Computed values

At the GGA-PBE level, Ga4ZnCdO8 (F-43m) shows a calculated electronic band gap of 2.06 eV.